First-principles data

With HSE06, we obtain for orthorhombic TaAlB(100) surface in No. 63 (8.2 Å thin film) (remark: doubtful: it includes the strain energy of another functional's geometry) an E$_{surf}$ of 3.19 J/m².
With r²SCAN, we obtain for a neutral barium monovacancy in monoclinic Ba$_{2}$Pd$_{6}$SnSb in No. 12 (30-atom simulation cell) an average outward relaxation of the first-neighbor shell around the defect of -0.002 Å and a displacement d$_{max}$ of the most displaced host atom of 0.136 Å.
With HSE06, we obtain for tetragonal Pb$_{3}$SnSe$_{4}$(110) surface in No. 123 (6.1 Å thin film) a CBM depth below vacuum of 2.90 eV.
Calculations on spinel ZnV$_{2}$O$_{4}$ with PBEsol+DMFT (remark: not the ground state) yield a largest lasting magnetic moment of any d shell in the paramagnetic regime of 1.905 μ_B and a max. instantaneous d moment of 2.135 μ_B.
Calculations on Co5NiIn2 in I4/mmm with HSE06 yield a net spin moment of 1.04 μB/atom.
With PBEsol, we obtain for a film with its surfaces parallel to the (100) planes of HfNbAg (with a thickness of about 8 Å) an a-axis length of 3.381 Å, a unit cell dimension b of 9.622 Å, an avg. NN distance r$_{NN}$ of 2.785 Å and a vertical height h between the lowest and highest atoms of 6.915 Å.
With r²SCAN, we obtain for the (001) surface of Au6CuAl2 in Fmmm (6.2 Å film) (remark: doubtful) an electronic density of states near the Fermi level (within about 0.2 eV) of 0.330 states/eV per atom.
Calculations on cubic HfTa in No. 221 with r²SCAN (remark: doubtful) yield a mixing energy relative to Ta and Hf in the Im$\bar{3}$m structure of 122.4 meV atom⁻¹.
Calculations on Ga2AlAsS3 in Cm with MACE-MPA-0 (machine-learned potential) yield a formation energy of -0.64 eV atom⁻¹.
Calculations on a film with its surfaces parallel to the (100) planes of Ni$_{2}$InSn$_{2}$ (t$_{film}$ ≈ 9 Å, surface ∥ parent {100}_tet) with v2-sregTM yield an electronic density of states near the Fermi level (within about 0.2 eV) of 0.452 states/eV per atom.
Calculations on monoclinic ZrSnS$_{4}$ in No. 4 with r2SCAN+D3(BJ)-ATM yield a formation energy of -1.10 eV atom⁻¹.
With MACE-MPA-0 (machine-learned potential), we obtain for monoclinic Ru$_{2}$Ir$_{2}$Co$_{5}$Pt in No. 12 an average volume per atom of 13.0 Å³ per atom.
Calculations on gold replacing iridium (site 3 of 3) in orthorhombic Ca$_{2}$Ir$_{5}$B$_{4}$ in No. 69 (1/15 substitution) with HSE06 yield a ΔE$_{sub}$ of 1.80 eV.
With r2SCAN+rVV10, we obtain for Si substituting for O (next to 1 In and 2 Ta) in wolframite InTaO4 in P2/c (1 in 16) a calculated largest E$_{g}$ near the Fermi energy of 1.700 eV and a calculated electronic gap between occupied and empty levels of 1.382 eV.
Calculations on a two-dimensional crystal of monoclinic SbSeCl in No. 11 (1 layer thick) with HSE06+D3(BJ) yield a calculated lowest direct bandgap of 2.056 eV and a directionally averaged hole effective mass (harmonic mean) of 0.838 m0.
With MACE-MPA-0 (machine-learned potential), we obtain for trigonal KAgRuCl$_{6}$ in No. 149 an elastic stiffness c44 of 4.26 GPa and a Hill-averaged Poisson ratio of 0.354.
With HSE06, we obtain for cobalt replacing zinc in stannite-type Cu$_{2}$ZnSiTe$_{4}$ (1/4 substitution) a calculated largest E$_{g}$ near the Fermi energy of 0.854 eV, a calculated electronic gap between occupied and empty levels of 0.854 eV, a total spin magnetic moment of the cell of 3 μ_B and a largest local magnetic moment (spin contribution) of 2.480 μ_B. Experimentally, undoped Cu2ZnSiTe4 (stannite, I-42m) has a band gap of 1.47 eV (300 K, direct).
Calculations on tetragonal Al$_{8}$Si in No. 139 with HSE06 yield an electronic density of states near the Fermi level (within about 0.4 eV) of 0.366 states/eV per atom.
Calculations on orthorhombic LiSH in No. 40 with HSE06 yield a calculated E$_{g}$ of 4.75 eV.
With HSE06, we obtain for the (110) surface of MgCu2SnSe4 in Pmn21 (10.6 Å film) a calculated E$_{g}$ of 1.64 eV.
Calculations on Y2ZnSi in C2/m with r²SCAN yield an average volume per atom of 21.9 Å³ per atom.
With PBEsol, we obtain for rhombohedral Au$_{2}$SnSb$_{2}$(11$\bar{2}$0) surface in No. 166 (8.2 Å thin film) a calculated E$_{g}$ of 0.00 eV.
Calculations on a neutral titanium monovacancy in tetragonal HfTiN$_{2}$ in No. 141 (32-atom simulation cell) with WC yield an electronic density of states near the Fermi level (within about 0.4 eV) of 0.353 states/eV per atom.
Calculations on tetragonal IrInO$_{4}$(110) surface in No. 109 (9.3 Å thin film) with TM yield a CBM depth below vacuum of 6.08 eV.